First-principles data

free-standing (100) slab of nonpolar orthorhombic (Pbcn) HfO2 with 6 cation layers, reference cell for hkl: 4.9 × 5.7 × 5.2 Å, adsorbate loading per face: 1 H2O per 30 Å²
functional: HSE06 on r2SCAN+rVV10 geometries
remark: not checked against measurements; sensitive to the arrangement of H; the k-mesh can miss a band edge
IP (average of both sides): 7.92 eV
mean electron affinity of the two faces: 1.98 eV
calculated band-gap energy (counting any surface states): 5.9 eV

OH adsorbed on amorphous SiO2 with 4.1 OH per nm², not dissociated, surface concentration 0.69E14 cm-2
functional: r2SCAN+rVV10
remark: distant slab atoms move, so it may depend on the cell's size; one small patch, and a learned potential made the glass; the surface is metastable, as it has a lower form; a bond of the surface opens
adsorption-induced deformation energy of the surface: 5.96 eV
energy cost of distorting the adsorbate from its free geometry to its adsorbed geometry: 0.00 eV
interaction energy of adsorbate and substrate frozen in their adsorbed geometries: -6.84 eV
dispersion component of the adsorption energy from the nonlocal correlation functional: -0.06 eV
change in zero-point energy upon adsorption: 0.17 eV
highest adsorbate harmonic frequency: 3561 cm⁻¹

amorphous InGaZnO4, O atom (bonded to 1 In and 2 Ga; 2.80 Å from the defect) at an O vacancy (charge 0; the missing O was bonded to 2 Ga and 1 Zn; nearest metals Ga at 1.6 Å, Ga at 1.6 Å, Zn at 2.0 Å, Zn at 3.8 Å and In at 3.8 Å)
functional: LAK on r2SCAN geometries
remark: such values missed their lab check; a learned potential made the glass
nuclear quadrupole coupling constant C_Q of ¹⁷O: 5.93 MHz

MoBr4(ads) on Zn-precovered Mo(110) with an Zn areal density of 14.3 × 10^14 cm⁻², A = 1.12 nm²
functional: optB88-vdW//rev-vdW-DF2
remark: the same calculation in rev-vdW-DF2 missed its lab check on clean surfaces; an adsorbed state may be short-lived; it may split as it lands
E_ads − E_ads(clean surface), positive if weaker: 3.74 eV